Simulation summary

Task: estimate the PET-OMat-S (machine-learned potential) result for Ti2CrCoPt2Al2 [Pmmm].
Answer: lowest zone-centre optic mode frequency (negative when imaginary) 89.44 cm-1

Q: What does DFT-PBEsol give for Ba2BiAsO6 [Fm-3m] (remark: doubtful)?
A: The lowest zone-centre optic mode frequency (negative when imaginary) is -35.08 cm-1.

Q: What does DFT-PBEsol give for the tin arsenide Sn3As4 [P-43m, No. 215] (2 GPa)?
A: The lowest zone-centre optic mode frequency (negative when imaginary) is 52.47 cm-1.

Q: What does PET-OMat-S+D3(BJ) (machine-learned potential) give for Cd6TeS5 [P31m, No. 157]?
A: The lowest zone-centre optic mode frequency (negative when imaginary) is 35.39 cm-1.

Task: estimate the rigid-ion Morse (force field) result for ZrGeO4 [P21/c, No. 14].
Answer: lowest zone-centre optic mode frequency (negative when imaginary) 166.1 cm-1

Q: What does PET-MAD-S 1.6 (machine-learned potential) give for ordered In0.75Ga0.25Sb [P4/mmm, No. 123]?
A: The lowest zone-centre optic mode frequency (negative when imaginary) is 23.36 cm-1.

Task: estimate the PET-OMAD-S (machine-learned potential) result for Li3MgGa4 intermetallic [P-4m2, No. 115].
Answer: lowest zone-centre optic mode frequency (negative when imaginary) -91.76 cm-1

Task: estimate the SevenNet-l3i5 (machine-learned potential) result for the niobium molybdenum nitride Nb3MoN3 [Immm, No. 71].
Answer: lowest zone-centre optic mode frequency (negative when imaginary) -108.5 cm-1

Task: estimate the PET-OMat-S (machine-learned potential) result for Rb3Cs3Cd6AsP5 [P31m, No. 157].
Answer: lowest zone-centre optic mode frequency (negative when imaginary) 31.14 cm-1

Task: estimate the DFT-PBEsol result for Nb4Cu3 [P6/mmm].
Answer: lowest zone-centre optic mode frequency (negative when imaginary) 107.7 cm-1

Q: What does PET-OMat-S (machine-learned potential) give for La2Rh4FeSb3 [P-4m2]?
A: The lowest zone-centre optic mode frequency (negative when imaginary) is 56.73 cm-1.

Q: What does MACE-MPA-0 (machine-learned potential) give for Mn2CoMg intermetallic [F-43m, No. 216] (remark: not the ground state)?
A: The lowest zone-centre optic mode frequency (negative when imaginary) is 149.3 cm-1.

Q: What does EAM (force field) give for Ti3Ag3Pd2 intermetallic [R-3m, No. 166]?
A: The lowest zone-centre optic mode frequency (negative when imaginary) is 76.31 cm-1.

Task: estimate the DFT-PBEsol result for Sr2Ni2As2N [C2/m, No. 12].
Answer: lowest zone-centre optic mode frequency (negative when imaginary) 78.90 cm-1

Task: estimate the DFT-PBEsol result for CsLaOTe [R3m, No. 160].
Answer: lowest zone-centre optic mode frequency (negative when imaginary) 45.52 cm-1

Task: estimate the PET-OMat-S (machine-learned potential) result for NiCuAl2 intermetallic [P4/mmm, No. 123].
Answer: lowest zone-centre optic mode frequency (negative when imaginary) 145.2 cm-1

Q: What does PET-OMAD-S (machine-learned potential) give for the zirconium tantalum silicide Zr7TaSi8 [Cm, No. 8]?
A: The lowest zone-centre optic mode frequency (negative when imaginary) is 98.90 cm-1.

Q: What does DFT (LDA) give for the rubidium hafnium sulfide Rb4HfS4 [I-42m, No. 121] (remark: doubtful: it relaxed to a cell whose proportions differ from the given one's by over 8%)?
A: The lowest zone-centre optic mode frequency (negative when imaginary) is 23.89 cm-1.

Q: What does SevenNet-0 (machine-learned potential) give for the magnesium scandium oxide MgSc3O [Cmmm, No. 65]?
A: The lowest zone-centre optic mode frequency (negative when imaginary) is 64.78 cm-1.

Q: What does DFT-PBEsol give for Mo4Ru2NiAl9 intermetallic [P4mm, No. 99]?
A: The lowest zone-centre optic mode frequency (negative when imaginary) is -79.78 cm-1.

Task: estimate the PET-OMAD-S (machine-learned potential) result for BaRh3Cd2 intermetallic [P6/mmm, No. 191].
Answer: lowest zone-centre optic mode frequency (negative when imaginary) -56.51 cm-1

Q: What does PET-OMat-S (machine-learned potential) give for the lutetium sulfide Lu3S4 [C2/m, No. 12]?
A: The lowest zone-centre optic mode frequency (negative when imaginary) is 76.18 cm-1.

Q: What does DFT (LDA) give for GaAl3P3Bi [R3m]?
A: The lowest zone-centre optic mode frequency (negative when imaginary) is 76.33 cm-1.

Q: What does DFT-r2SCAN give for the scandium indium carbide ScIn3C3 [P63/mmc, No. 194]?
A: The lowest zone-centre optic mode frequency (negative when imaginary) is 51.91 cm-1.

Q: What does DFT-PBEsol give for CdSiO3 [P21/c] (+1% uniaxial strain along [010])?
A: The lowest zone-centre optic mode frequency (negative when imaginary) is 39.74 cm-1, the direction-averaged optical dielectric constant is 3.422 and the polarization-averaged long-wavelength refractive index is 1.850.
In experiments on unstrained CdSiO3 (orthorhombic), the refractive index is 1.739 (at 589 nm, single value).

Q: What does PET-OMat-S (machine-learned potential) give for ordered YPt5In1.5Ga0.5 [Amm2, No. 38]?
A: The lowest zone-centre optic mode frequency (negative when imaginary) is 50.50 cm-1.

Q: What does PET-OMat-S (machine-learned potential) give for the titanium chromium antimonide TiCrSb [Pnma, No. 62]?
A: The lowest zone-centre optic mode frequency (negative when imaginary) is -114.5 cm-1.

Task: estimate the DFT-PBEsol result for the strontium scandium oxide Sr3Sc2O6 [I4/mmm, No. 139].
Answer: lowest zone-centre optic mode frequency (negative when imaginary) 63.44 cm-1, direction-averaged optical dielectric constant 4.104, polarization-averaged long-wavelength refractive index 2.026 and optical anisotropy Δn (ne − no) -0.014

Q: What does MACE-MPA-0 (machine-learned potential) give for Sc2O2Se [Immm, No. 71]?
A: The lowest zone-centre optic mode frequency (negative when imaginary) is 13.23 cm-1.

Q: What does DFT-r2SCAN give for TaRuCo2 intermetallic [P4/mmm, No. 123] (+2.4% [100] uniaxial strain, lateral dimensions fixed)?
A: The lowest zone-centre optic mode frequency (negative when imaginary) is 139.4 cm-1.

Q: What does DFT-PBEsol give for Lu5TiZn6 [Immm]?
A: The lowest zone-centre optic mode frequency (negative when imaginary) is 34.43 cm-1.

Task: estimate the DFT-PBEsol result for Sc2TaN3O [Immm, No. 71].
Answer: lowest zone-centre optic mode frequency (negative when imaginary) -347.8 cm-1